| formula | symmetry | system | functional | remark | result |
|---|---|---|---|---|---|
| Bi11In20MoSe48 | P1, triclinic | - | r²SCAN+rVV10 | the magnetic order is undecided | maximum on-site magnetic moment 2.08 μ_B; volume magnetization μ_0M 0.02 T; ferromagnetic stabilization energy relative to the lowest competing magnetic order -1 meV per magnetic atom |
| Zr2Zn3Al | R-3m, rhombohedral | - | r2SCAN meta-GGA | - | V/N 16.8 Å³ per atom |
| ScSb24As7S48 | Cm, monoclinic | - | r²SCAN+D4 | - | V/N 24.2 Å³ per atom |
| PbZrO4 | I4_1/a, tetragonal | - | r2SCAN meta-GGA | - | V/N 12.2 Å³ per atom |
| PbZr4S8 | R-3m, rhombohedral | neutral vacant S site (Va_S) | r2SCAN meta-GGA | - | change in net magnetic moment per vacancy 0.00 μ_B |
| Bi6CoO12 | P-1 | - | r2SCAN meta-GGA | - | mass density 8.83 g/cm3; energy relative to competing phases 95 meV per atom; cohesive energy per atom 3.88 eV atom⁻¹ |
| Na2CdSnS4 | I-4 | - | r²SCAN+rVV10 | - | formation energy from the elements -0.94 eV atom⁻¹ |
| Mg2(BO3)F | Pnma, orthorhombic | - | r2SCAN meta-GGA | - | mass density 3.09 g/cm3; energy relative to competing phases 4 meV per atom; cohesive energy per atom 5.82 eV atom⁻¹ |
| La3Ni2Sn3 | Cmcm | - | GGA-PBEsol | - | mass density 7.66 g/cm3; energy relative to competing phases 29 meV per atom; density of states at the Fermi energy 0.56 per eV per atom |
| Y2WO6 | P2/c | Nb on W's site | r²SCAN, against HSE06's band edges | - | donor level below the CBM 3.72 eV; acceptor ionization energy 1.12 eV; trap depth of the deepest defect level, relative to the nearest band edge 1.12 eV |
| NiZnGa4 | I4/mcm, tetragonal | - | GGA-PBEsol | - | formation energy from the elements -0.20 eV atom⁻¹ |
| Hf4Zr3N8 | C2/m, monoclinic | - | r2SCAN meta-GGA | - | mass density 9.83 g/cm3; energy relative to competing phases 31 meV per atom; cohesive energy per atom 7.30 eV atom⁻¹; density of states at the Fermi energy 0.21 per eV per atom |
| LaAgTe2 | P2/m, monoclinic | neutral vacant Ag site (Va_Ag) | r²SCAN+rVV10 | - | change in net magnetic moment per vacancy 0.00 μ_B |
| Ag8Al7BO16 | P-3m1, trigonal | - | HSE06 hybrid DFT | - | V/N 10.7 Å³ per atom |
| MgNb5B2 | I4/mcm | (001) surface | r2SCAN meta-GGA | - | E_vac − E_F 3.73 eV |
| Co2PdNb4Te12(40-3) slab | C2/m, monoclinic | non-spin-polarized | r²SCAN+rVV10 | - | surface energy per unit area 0.29 J m-2 |